With r2SCAN, we obtain for a Ga atom (bonded to 4 O; 3.23 Å from the defect) at an O vacancy holding two H (charge 0; as two H on metals; the missing O was bonded to 4 Ga; nearest metals Ga at 1.8 Å, Ga at 2.1 Å, Ga at 2.2 Å, Ga at 2.3 Å and Ga at 3.2 Å) in am-Ga$_{2}$O$_{3}$ (remark: not checked against measurements; a learned potential made the glass; with the core hole its sign may differ) an initial-state Ga 1s binding-energy shift (relative to its element's mean in the defect-free film) of 0.15 eV and an initial-state Ga 1s binding-energy shift (relative to the same atom without the defect) of 0.08 eV.

With r2SCAN, we obtain for a Ga atom (bonded to 4 O; 2.27 Å from the defect) at interstitial H (charge +1; as a hydroxyl; nearest metals Ga at 2.3 Å, Ga at 2.3 Å, Zn at 2.5 Å, In at 2.9 Å and In at 3.0 Å) in amorphous InGaZnO4 of low density (5.53 g/cm³) (remark: not checked against measurements; a learned potential made the glass; includes a lasting rearrangement of the glass; without the cell's charged background, about 0.2 eV higher per unit of positive charge; with the core hole its sign may differ) an initial-state Ga 1s binding-energy shift (relative to its element's mean in the defect-free film) of 0.17 eV and an initial-state Ga 1s binding-energy shift (relative to the same atom without the defect) of 0.07 eV.

Calculations on a Ga atom (with a share of the trapped electrons; neighbours O at 1.83, 1.89 and 1.95 Å; nearest metal In at 2.63 Å; 2.14 Å from the defect) at an O vacancy holding one H (charge -1; as H on metal; the missing O was bonded to 2 In, 1 Ga and 1 Zn; nearest metals In at 2.1 Å, Zn at 2.1 Å, Ga at 2.1 Å, In at 2.2 Å and Zn at 3.3 Å) in amorphous 2:1:3 indium-gallium-zinc oxide with r2SCAN (remark: not checked against measurements; a learned potential made the glass; metals trap two of the electrons, and in HSE06 such forms are almost never as stable as charge +1; includes a lasting rearrangement of the glass; without the cell's charged background, about 0.2 eV higher per unit of positive charge; with the core hole its sign may differ) yield an initial-state Ga 1s binding-energy shift (relative to its element's mean in the defect-free film) of 0.19 eV and an initial-state Ga 1s binding-energy shift (relative to the same atom without the defect) of 0.35 eV.

With r2SCAN, we obtain for a Ga atom (bonded to 4 O and 1 H; to 5 O without the defect; 1.90 Å from the defect) at an O vacancy holding one H (charge -1; as H on metal; the missing O was bonded to 3 Ga; nearest metals Ga at 1.8 Å, Ga at 2.0 Å, Ga at 2.3 Å, In at 2.8 Å and Ga at 2.9 Å) in amorphous 1:4:1 indium-gallium-zinc oxide (remark: not checked against measurements; a learned potential made the glass; metals trap two of the electrons, and in HSE06 such forms are almost never as stable as charge +1; includes a lasting rearrangement of the glass; without the cell's charged background, about 0.2 eV higher per unit of positive charge; with the core hole its sign may differ) an initial-state Ga 1s binding-energy shift (relative to its element's mean in the defect-free film) of 0.71 eV and an initial-state Ga 1s binding-energy shift (relative to the same atom without the defect) of 0.47 eV.

Calculations on a Ga atom (bonded to 4 O; 2.69 Å from the defect) at interstitial H (charge -1; as H on metal; nearest metals Zn at 1.8 Å, In at 1.9 Å, Ga at 2.7 Å, In at 3.2 Å and Ga at 3.2 Å) in amorphous 1:3:2 indium-gallium-zinc oxide with r2SCAN (remark: not checked against measurements; a learned potential made the glass; usually not the lowest form at this charge; without the cell's charged background, about 0.2 eV higher per unit of positive charge; with the core hole its sign may differ) yield an initial-state Ga 1s binding-energy shift (relative to its element's mean in the defect-free film) of 0.17 eV and an initial-state Ga 1s binding-energy shift (relative to the same atom without the defect) of 0.09 eV.

Calculations on a Ga atom (bonded to 4 O; 3.79 Å from the defect) at an O vacancy holding one H (charge +1; as H on metal; the missing O was bonded to 3 In and 1 Ga; nearest metals Ga at 1.8 Å, In at 2.3 Å, In at 2.4 Å, Ga at 3.2 Å and In at 3.3 Å) in In-Ga-O in the amorphous phase (In:Ga at. ratio 1:1) with r2SCAN (remark: not checked against measurements; a learned potential made the glass; without the cell's charged background, about 0.2 eV higher per unit of positive charge; with the core hole its sign may differ) yield an initial-state Ga 1s binding-energy shift (relative to its element's mean in the defect-free film) of 0.23 eV and an initial-state Ga 1s binding-energy shift (relative to the same atom without the defect) of 0.11 eV.

Calculations on a Ga atom (bonded to 4 O; 3.25 Å from the defect) at an O vacancy (charge 0; the missing O was bonded to 3 Ga; nearest metals Ga at 1.6 Å, Ga at 1.6 Å, Ga at 2.4 Å, Ga at 3.2 Å and Zn at 3.4 Å) in amorphous 1:2:1 indium-gallium-zinc oxide with r2SCAN (remark: not checked against measurements; a learned potential made the glass; with the core hole its sign may differ) yield an initial-state Ga 1s binding-energy shift (relative to its element's mean in the defect-free film) of 0.17 eV and an initial-state Ga 1s binding-energy shift (relative to the same atom without the defect) of 0.01 eV.

With r2SCAN, we obtain for a Ga atom (bonded to 4 O; 2.94 Å from the defect) at an O vacancy holding one H (charge -1; as H on metal; the missing O was bonded to 4 Ga; nearest metals Ga at 1.7 Å, Ga at 2.0 Å, Ga at 2.2 Å, Ga at 2.2 Å and Ga at 3.3 Å) in amorphous In-Ga oxide (In:Ga = 1:2) (remark: not checked against measurements; a learned potential made the glass; it may ionize in a larger cell; metals trap two of the electrons, and in HSE06 such forms are almost never as stable as charge +1; without the cell's charged background, about 0.2 eV higher per unit of positive charge; with the core hole its sign may differ) an initial-state Ga 1s binding-energy shift (relative to its element's mean in the defect-free film) of 0.36 eV and an initial-state Ga 1s binding-energy shift (relative to the same atom without the defect) of 0.20 eV.

With r2SCAN, we obtain for a Ga atom (bonded to 4 O; 3.85 Å from the defect) at an O vacancy holding one H (charge +1; as H on metal; the missing O was bonded to 3 Ga; nearest metals Ga at 1.8 Å, Ga at 2.2 Å, Ga at 2.4 Å, Ga at 3.3 Å and Ga at 3.5 Å) in Ga-Zn-O in the amorphous phase (Ga:Zn at. ratio 5:1) (remark: not checked against measurements; a learned potential made the glass; without the cell's charged background, about 0.2 eV higher per unit of positive charge; with the core hole its sign may differ) an initial-state Ga 1s binding-energy shift (relative to its element's mean in the defect-free film) of 0.45 eV and an initial-state Ga 1s binding-energy shift (relative to the same atom without the defect) of 0.08 eV.